Calculated properties

Calculations on a surface In atom (bonded to 5 O; 1.5 Å below the adsorbate-free surface's top heavy atom) beside the adsorbed product of the step O-H* + Ta(NMe2)5 → O-Ta(NMe2)4* + HNMe2 on hydroxylated bixbyite In2O3(111), with 3.4 bridging OH per nm² (coverage 0.56 per nm²) with HSE06 ΔSCF on r²SCAN+rVV10 geometries (remark: its lab check passed, but had no case like this; its calibration, in a metal, may not carry over; the product may have lower forms) yield an In 3d5/2 BE (vs. E_vac of the adsorbate-free surface, one-point calibration to experiment) of 448.71 eV.

Calculations on a surface In atom (bonded to 3 P, and to O of the adsorbate; 2.5 Å below the adsorbate-free surface's top heavy atom) beside intact adsorbed O2 on bare InP(110) (coverage 0.68 per nm²) with PBEsol ΔSCF on r²SCAN+rVV10 geometries (remark: its lab check passed, but had no case like this; its calibration, in a metal, may not carry over; a bond of the surface opens) yield an In 3d5/2 BE (vs. E_vac of the adsorbate-free surface, one-point calibration to experiment) of 449.25 eV.